Simulation summary

According to GW (G0W0 from r2SCAN), C10H12N2 (P21/c, monoclinic) (at 1.5 gigapascals) has a theoretical energy gap of 6.2 eV.

At the HSE06 level, Cu2 Nb5 (I4/mmm, tetragonal) shows an average volume per atom of 16 Å3/atom.

At the r2SCAN+D3(BJ) level, tin disulfide (SnS2) (R-3m, rhombohedral) (at 1 gigapascals) shows a volume strain εV of -3.219 %.

At the HSE06 level, Bi2 Li2 Th1 (P-3m1, trigonal) (at 2 gigapascals) shows an electron effective mass of 0.31 m0.